Simulation summary

When AgInSb (I4mm, no. 107) is calculated with LDA+SOC, the near-Fermi-level density of states (DOS, window half-width ≈ 0.2 eV) is 0.463 states/eV per atom and the average Fermi velocity is 7.842 10⁵ m/s.

When ZrIn6 (Fm-3m) is calculated with OFR2, the volume is 25 Å³/atom.

We ran PET-OMat-S (machine-learned potential) on AlPtRuW (F-43m, no. 216) and found that its volume is 15 Å³/atom.

When IrLaPd (Imma, no. 74) is calculated with GGA-PBEsol, the volume is 19 Å³/atom.